Computed values

Task: estimate the r2SCAN result for SrTe₃O₈ [P4₂/m].
Answer: high-frequency dielectric constant 4.71, vibrational part of the static dielectric constant 17.7, refraction index 2.17, birefringence 0.288, sub-gap reflectivity R 0.136 and electronic polarizability 21.1 Å³ per formula unit

Q: What does r2SCAN+rVV10 give for Tl₅Se₂I [I4/mcm]?
A: The phonon cutoff frequency is 136 cm^-1, the highest LO phonon frequency at Γ is 131 cm^-1, the mean phonon frequency is 59 cm^-1, the Debye temperature from the mean phonon frequency is 114 K, the largest phonon band gap is 0 cm^-1 and the zero-point vibrational energy (ZPVE) is 11.0 meV/atom.

Q: What does HSE06 + SOC give for hole transport in LiSiBO₄ [I4̄]?
A: The (PF/τ)_max (300 K) is 29 ×10¹⁰ W/(m K² s), the (PF/τ)_max (600 K) is 43 ×10¹⁰ W/(m K² s) and the (PF/τ)_max (900 K) is 42 ×10¹⁰ W/(m K² s).

Q: What does r2SCAN give for GdY₁₅O₂₄ [C2]?
A: The switching energy barrier ΔE (upper limit) is 163 meV/atom, the polar well depth ΔE per atom (upper bound) is 124 meV/atom, the upper limit of the intrinsic coercive field is 104 MV/cm and the energy difference ΔE (non-polar reference minus polar structure) is 124 meV/atom.

Q: What does r2SCAN + SOC give for electrons in K3BaCu7S6 [C2/m] (remark: The undoped crystal's own electrons and holes change the coefficient by 10 μV/K or more up to 10¹⁹ per cm³ at 600 K and up to 10²⁰ at 900 K, and the second set's often at heavier doping and lower temperature too. Those values hang on the gap, and on giving electrons and holes the same relaxation time. r2SCAN usually makes a gap too narrow. HSE06 gives these bands a gap of 1.12 eV)?
A: The (PF/τ)_max (300 K) is 6.8 ×10¹⁰ W/(m K² s), the (PF/τ)_max (600 K) is 13 ×10¹⁰ W/(m K² s) and the (PF/τ)_max (900 K) is 17 ×10¹⁰ W/(m K² s).

Task: estimate the r2SCAN and r2SCAN+rVV10 result for RhSF [P3m1] (remark: signs depend on the cell's orientation).
Answer: r22 (ionic) -1.58 pm/V, r51 (ionic) -1.04 pm/V, r13 (ionic) -1.18 pm/V and r33 (ionic) -2.98 pm/V

Task: estimate the r2SCAN result for LiH₃As₂O₇ [C2/m].
Answer: rms vibrational amplitude of As in the a direction at 298 K 0.086 Å, rms displacement of As along the b axis at 298 K 0.091 Å, u_rms,∥c(As, 298 K) 0.084 Å, rms vibrational amplitude of O in the a direction at 298 K 0.116 Å, rms displacement of O along the b axis at 298 K 0.111 Å and u_rms,∥c(O, 298 K) 0.109 Å

Task: estimate the r2SCAN result for PrTaO4 [P21/c].
Answer: shortest Ta–O distance 1.91 Å and shortest Pr–O distance 2.35 Å